O diffusion along the coincidence interface of Ru(0001) with O-terminated α-quartz SiO2(0001) (lattices matched 13:4 by surface cells, in-plane rotation 13.9°, SiO₂ lattice strained to fit by -0.9% and -0.9%) was studied in GGA-PBEsol (remark: the same calculation in r2SCAN missed its lab check; an idealized interface), where its E(substitutional O) − E(most stable O state there) equals 1.29 eV. O diffusion along the Σ13 (510)[001] symmetric tilt grain boundary in fcc Cu was studied in GGA-PBEsol (remark: the same calculation in r2SCAN missed its lab check), where its E(substitutional O) − E(most stable O state there) equals 0.25 eV and its interstitial O energy relative to the most stable O site there equals 0.00 eV. O diffusion in bulk fcc Au was studied in GGA-PBEsol (remark: the same calculation in r2SCAN missed its lab check), where its E(substitutional O) − E(most stable O state there) equals 0.00 eV and its interstitial O energy relative to the most stable O site there equals 0.03 eV. O diffusion along the coincidence interface of Cu(111) with Al-terminated wurtzite AlN(0001) (matched at 13:9 surface cells, rotated by 13.9°, AlN strained by -2.2% and -2.2%) was studied in RPBE (remark: the same calculation in r2SCAN missed its lab check; an idealized interface), where its E(substitutional O) − E(most stable O state there) equals 0.57 eV and its interstitial O energy relative to the most stable O site there equals 0.00 eV. O diffusion along the coincidence interface of Ir(111) with N-terminated WC-type TaN(0001) (matched at 16:13 surface cells, rotated by 13.9°, TaN strained by 2.7% and 2.7%) was studied in GGA-PBEsol (remark: the same calculation in r2SCAN missed its lab check; an idealized interface), where its E(substitutional O) − E(most stable O state there) equals 0.57 eV. O diffusion along the Σ11 (332)[1-10] symmetric tilt grain boundary in bcc Mo was studied in r²SCAN (remark: this method missed its lab check), where its E(substitutional O) − E(most stable O state there) equals 1.55 eV and its interstitial O energy relative to the most stable O site there equals 0.00 eV. O diffusion along the Σ5 (310)[001] symmetric tilt grain boundary in fcc Ag was studied in r²SCAN (remark: this method missed its lab check), where its E(substitutional O) − E(most stable O state there) equals 0.43 eV and its interstitial O energy relative to the most stable O site there equals 0.00 eV. lattice diffusion of O in Ir was studied in RPBE (remark: the same calculation in r2SCAN missed its lab check), where its E(substitutional O) − E(most stable O state there) equals 0.00 eV and its interstitial O energy relative to the most stable O site there equals 0.42 eV.